Pb-doped Sr3Ti2O7 (Ruddlesden-Popper phase, 4 Sr replaced per 2 formula units), lowest arrangement found, stress-free, space group C2/m, the ideal Ruddlesden-Popper cell's axes a ≤ b, single domain at 0 K and fixed strain
functional: r²SCAN+rVV10 with PBEsol's Born charges and ε∞
remark: this method missed its lab check; functionals give different space groups
mean static relative permittivity: 56.0
static dielectric constant along a: 73.1
εb(0): 25.3
total (ionic + electronic) dielectric constant in the c direction: 69.5

amorphous oxide with a metal composition of In:Ga:Zn = 4:2:3, In atom (bonded to 5 O; 3.33 Å from the defect) at an O vacancy holding one H (charge +1; as H on metal; the missing O was bonded to 3 In; nearest metals In at 2.0 Å, In at 2.5 Å, Zn at 2.8 Å, In at 2.9 Å and In at 3.3 Å)
functional: r²SCAN
remark: such values missed their lab check, which had only other elements; a learned potential made the glass
¹¹⁵In NQCC (C_Q): 194 MHz
asymmetry parameter of the nuclear quadrupole interaction: 0.64

vacancy-compensated, anion-doped Pca2₁ ZrO2 with N on 3.12% of anion sites and 1.56% of O sites empty, Zr32O61N2 supercell, 0% biaxial strain in the (001) film plane
functional: r²SCAN+rVV10
V/N_cation: 34.02 Å³
mean anion polar displacement (fluorite reference): 0.273 Å
mean of the two in-plane normal stresses (positive in tension): 0.0 GPa

reaction [Ag(H2O)4]⁺ + C2H3O2⁻ ⇌ [Ag(C2H3O2)(H2O)2] + 2 H2O in aqueous solution, ligand, in any protonation state: acetate
functional: PBE0-D3(BJ)/SMD//B3LYP-D4 with 12 explicit outer waters
remark: the same calculation in ωB97M-V/SMD missed its lab check; the method's mean absolute error on like measurements is 2.2 log units
base-10 logarithm of the binding constant K at 25 °C: 1.3